| crystal | symmetry | case | theory | remark | core-level Rh 3d binding-energy shift (relative to Rh on Hf's site at charge -1) [eV] | initial-state part of the Rh 3d shift (relative to Rh on Hf's site at charge -1) [eV] | final-state (screening) part of the Rh 3d shift (relative to Rh on Hf's site at charge -1) [eV] |
|---|---|---|---|---|---|---|---|
| monoclinic hafnium oxide | P21/c, monoclinic | rhodium at an interstitial site (Rh_{i}), charge -1, atom: Rh with 4 O at 2.02 to 2.50 Å and 5 Hf at 2.55 to 2.83 Å, part of the defect | r2SCAN ΔSCF | such values missed their lab check, which had only other elements | -3.70 | -2.94 | -0.76 |